Simulation summary

With GAM, we obtain for TaHfVS6 [R-3, #148] (R-3 order with 100% unlike pairs) a magnetization M of 0.2 μ_B/atom. Calculations on BaCo2Si [Pmmn] with r²SCAN yield a magnetization M of 0.8 μ_B/atom. With rev-vdW-DF2+SOC, we obtain for MnAs2Se2 [P-3m1, #164] a magnetization M of 0.4 μ_B/atom. Calculations on Fe2NpSi2 [I4/mmm, #139] (+4.5% biaxial strain in the (001) plane, other dimensions held) with PBEsol yield a magnetization M of 0.6 μ_B/atom. Calculations on FeHf2N [R3m, #160] with HSE06 yield a magnetization M of 0.4 μ_B/atom. With LDA, we obtain for ZrMnPt2 [I-4m2] (spins up-up-down) a magnetization M of 0.3 μ_B/atom. Calculations on MnIrZn4 [C2/m] (+1.5% uniaxial strain along [100]) with r²SCAN yield a magnetization M of 0.0 μ_B/atom. Calculations on Fe4MnV5 [P4/mmm, #123] (+3% biaxial strain in the (001) plane, other dimensions held) with PBEsol yield a magnetization M of 0.3 μ_B/atom.